Task: estimate the r2SCAN result for the point defect Zr_Sn in rutile SnO₂ in P4₂/mnm.
Answer: d_min(Zr–O), q = 0 2.09 angstrom and displacement of Zr from the lattice site in charge state 0 0.00 angstrom

Task: estimate the HSE06 result for Zr on W's site beside O on Se's site in free-standing monolayer 2H-WSe2 (remark: such sites, shapes and spins missed their lab check).
Answer: shortest Zr–O bond length, charge state +1 2.08 angstrom, Zr Bader charge, charge state +1 1.95 e, shortest O–W bond length, charge state +1 2.05 angstrom, O Bader charge, charge state +1 -1.21 e, shortest Zr–O bond length, charge state 0 2.09 angstrom and Zr Bader charge, charge state 0 1.93 e

Q: What does HSE06 give for Zr on Si's site in α-quartz SiO2 in P3221 (remark: this charge state isn't settled)?
A: The d_min(Zr–O), q = +2 is 1.86 angstrom, the displacement of Zr from the lattice site in charge state +2 is 1.62 angstrom, the d_min(Zr–O), q = 0 is 1.92 angstrom, the displacement of Zr from the lattice site in charge state 0 is 0.19 angstrom, the d_min(Zr–O), q = -2 is 1.93 angstrom and the displacement of Zr from the lattice site in charge state -2 is 0.55 angstrom.

Task: estimate the DD-RSH-CAM result for the point defect Zr_Ta in B-Ta₂O₅.
Answer: d_min(Zr–O), q = +1 1.94 angstrom, displacement of Zr from the lattice site in charge state +1 0.26 angstrom, d_min(Zr–O), q = 0 1.96 angstrom, displacement of Zr from the lattice site in charge state 0 0.21 angstrom, d_min(Zr–O), q = -1 1.93 angstrom and displacement of Zr from the lattice site in charge state -1 0.03 angstrom